First-principles data

Formula & Space group & System & Method & Remark & Result \\
\hline
LaSmRh$_4$Si$_4$ & Cmmm, no. 65 & -1% biaxial strain parallel to (010) & DFT-PBEsol & - & a 5.701 Å; unit-cell edge length b 10.25 Å; lattice constant c 5.701 Å; D$_{calc}$ 8.106 g/cc; average nearest-neighbor distance 2.530 Å; smallest first-neighbour distance of rhodium 2.380 Å \\
LaGaN2 & P3121 & -3.6% uniaxial strain along [0001] & TASK & doubtful & hole conductivity effective mass (directional harmonic mean) 1.377 m_e \\
monoclinic In$_2$Ge$_2$O$_7$ & - & - & DFT-PBEsol & - & hole conductivity effective mass (directional harmonic mean) 1.216 m_e \\
Sc$_4$N$_2$Te$_3$ & Pnma, no. 62 & +3% strain along [100], no Poisson relaxation & DFT-HSE06 & - & average nearest-neighbor distance 2.346 Å; smallest first-neighbour distance of scandium 2.023 Å; longest Sc–X distance (X = first-shell neighbor) 2.112 Å \\
NaBaCdAs & P4/nmm, no. 129 & - & DFT-HSE06 & - & formation energy per atom -0.45 eV per atom \\
Pd$_3$Sb & Pm$\bar{3}$m, no. 221 & - & revTPSS & - & volume 15.8 A^3/atom \\
Ta$_2$TiNb$_{12}$ & I4/m, no. 87 & uniaxial [001] strain of -2.25% & DFT (LDA) & - & calculated E$_g$ 0.00 eV \\
FeNiSe & P-3m1 & - & LDA (VWN) & - & magnetic moment per atom 0.96 Bohr magnetons per atom \\
MgCd$_3$Zn$_2$S$_6$ & Cm, no. 8 & - & MACE-MPA-0 (machine-learned potential) & - & formation energy per atom -0.82 eV per atom \\
Sn$_3$Si$_3$C$_4$Ge$_2$ & Cm, no. 8 & -0.8% biaxial strain parallel to (001) & DFT-PBEsol & - & volume 16.2 A^3/atom \\
Nb4Ta3Mo2 & P-3m1 & at 2 GPa & DFT-r2SCAN & - & a 4.628 Å; lattice constant c 8.349 Å; D$_{calc}$ 11.86 g/cc; average nearest-neighbor distance 2.756 Å; smallest first-neighbour distance of niobium 2.763 Å; longest Nb–X distance (X = first-shell neighbor) 2.851 Å \\
ordered Pd$_4$Te$_{0.5}$Se$_{0.5}$ & C2, no. 5 & - & r2SCAN+rVV10 & - & calculated E$_g$ 0.00 eV \\
ZrCo$_5$ & F$\bar{4}$3m, no. 216 & uniaxial [111] strain of -3.6% & EAM (force field) & - & energy relative to the unstrained structure 10.97 meV/atom; axial stress under uniaxial loading (tensile positive) -7.813 GPa \\
TiAg$_2$Al$_4$ & R$\bar{3}$m, no. 166 & - & DFT-r2SCAN & - & D$_{calc}$ 5.171 g/cc; average nearest-neighbor distance 2.633 Å; a 4.364 Å; lattice constant c 21.70 Å; average distance from the Ag site to its 11 nearest neighbors 2.805 Å \\
wurtzite HgS & P63mc & - & vdW-DF3-opt2 & doubtful: it includes the strain energy of another functional's geometry & relative energy E$_{rel}$ (reference: R3m structure) 0.23 meV/atom \\
Al$_3$N$_2$As & Cmc2$_1$, no. 36 & - & DFT (LDA) & doubtful & hole conductivity effective mass (directional harmonic mean) 0.901 m_e \\